Calculated properties

According to HSE06 on r2SCAN geometries, an O atom (bonded to 2 In and 1 Ga; 3.16 Å from the defect) at an O vacancy (charge 0; the missing O was bonded to 1 In, 2 Ga and 1 Zn; nearest metals In at 1.6 Å, Ga at 1.7 Å, Ga at 2.3 Å, Zn at 2.8 Å and Ga at 3.4 Å) in amorphous In-Ga-Zn oxide (In:Ga:Zn = 2:3:1) (remark: such values missed their lab check; a learned potential made the glass) has a ¹⁷O quadrupole coupling constant (C_Q) of 4.94 MHz. According to HSE06 on r2SCAN geometries, an O atom (bonded to 1 Ga and 2 Zn; 3.53 Å from the defect) at interstitial H (charge -1; as a hydroxyl; nearest metals Ga at 2.4 Å, Zn at 2.5 Å, Zn at 2.5 Å, Zn at 2.7 Å and Zn at 2.7 Å) in a-GaZnO (Ga:Zn = 1:2) (remark: such values missed their lab check; a learned potential made the glass; metals trap two of the electrons, and in HSE06 such forms are almost never as stable as charge +1; includes a lasting rearrangement of the glass) has a ¹⁷O quadrupole coupling constant (C_Q) of 4.18 MHz. According to LAK on r2SCAN geometries, an O atom (bonded to 2 In and 1 Ga at 1.88 to 2.15 Å) in amorphous In-Ga oxide (In:Ga = 2:1) (defect-free, quenched sample 5) (remark: such values missed their lab check; a learned potential made the glass) has a ¹⁷O quadrupole coupling constant (C_Q) of 3.90 MHz. At the r2SCAN with semicore states level, an O atom (bonded to 1 In and 3 Ga at 1.86 to 2.55 Å) in amorphous indium gallium zinc oxide with an atomic ratio of In:Ga:Zn = 1:4:1 (melt-quench model no. 5, without defects) (remark: such values missed their lab check; a learned potential made the glass) shows a ¹⁷O quadrupole coupling constant (C_Q) of 3.86 MHz. According to LAK on r2SCAN geometries, an O atom (bonded to 3 In and 1 Ga at 1.97 to 2.24 Å) in amorphous indium gallium zinc oxide with an atomic ratio of In:Ga:Zn = 1:2:1 (melt-quench model no. 8, without defects) (remark: such values missed their lab check; a learned potential made the glass) has a ¹⁷O quadrupole coupling constant (C_Q) of 2.00 MHz. According to LAK on r2SCAN geometries, an O atom (bonded to 1 In and 2 Ga; 2.34 Å from the defect) at an O vacancy holding two H (charge +2; as one H on metal and a hydroxyl; the missing O was bonded to 1 In and 2 Ga; nearest metals Ga at 1.8 Å, Ga at 1.9 Å, In at 2.3 Å, Ga at 3.1 Å and Ga at 3.3 Å) in amorphous In-Ga oxide (In:Ga = 1:5) (remark: such values missed their lab check; a learned potential made the glass) has a ¹⁷O quadrupole coupling constant (C_Q) of 5.25 MHz. According to HSE06 on r2SCAN geometries, an O atom (bonded to 1 In and 2 Ga; 2.68 Å from the defect) at interstitial H (charge -1; as H on metal; nearest metals Ga at 1.7 Å, Ga at 2.0 Å, In at 3.1 Å, In at 3.1 Å and In at 3.3 Å) in amorphous In-Ga oxide (In:Ga = 1:1) (remark: such values missed their lab check; a learned potential made the glass; usually not the lowest form at this charge) has a ¹⁷O quadrupole coupling constant (C_Q) of 5.54 MHz. According to r2SCAN, an O atom (bonded to 3 In and 1 Zn; 3.67 Å from the defect) at an O vacancy holding one H (charge +1; as H on metal; the missing O was bonded to 3 In; nearest metals In at 1.9 Å, In at 2.0 Å, In at 2.1 Å, Zn at 3.5 Å and In at 3.5 Å) in a-InZnO (In:Zn = 5:1) (remark: such values missed their lab check; a learned potential made the glass) has a ¹⁷O quadrupole coupling constant (C_Q) of 2.10 MHz and a ηQ of 0.54. According to LAK on r2SCAN geometries, an O atom (bonded to 3 In; 3.04 Å from the defect) at an O vacancy (charge 0; the missing O was bonded to 3 In; nearest metals In at 1.7 Å, In at 2.1 Å, In at 3.4 Å, In at 3.6 Å and In at 3.8 Å) in a-InZnO (In:Zn = 2:1) (remark: such values missed their lab check; a learned potential made the glass; it may ionize in a larger cell) has a ¹⁷O quadrupole coupling constant (C_Q) of 5.02 MHz. According to HSE06 on r2SCAN geometries, an O atom (bonded to 2 In and 2 Ga; 3.14 Å from the defect) at an O vacancy (charge +2; the missing O was bonded to 2 In and 2 Ga; nearest metals Ga at 2.3 Å, In at 2.4 Å, Ga at 2.4 Å, In at 2.4 Å and Ga at 3.3 Å) in a-InGaO (In:Ga = 1:2) (remark: such values missed their lab check; a learned potential made the glass) has a ¹⁷O quadrupole coupling constant (C_Q) of -2.69 MHz. At the r2SCAN with semicore states level, an O atom (bonded to 3 Ga at 1.86 to 1.94 Å) (the lower in coupling of 2 such) in amorphous Ga2O3 (defect-free, quenched sample 6) (remark: such values missed their lab check; a learned potential made the glass) shows a ¹⁷O quadrupole coupling constant (C_Q) of 5.41 MHz. According to r2SCAN with semicore states, an O atom (bonded to 3 Ga at 1.86 to 1.91 Å) (the lower in coupling of 2 such) in a-GaZnO (Ga:Zn = 5:1) (melt-quench model no. 3, without defects) (remark: such values missed their lab check; a learned potential made the glass) has a ¹⁷O quadrupole coupling constant (C_Q) of 5.73 MHz.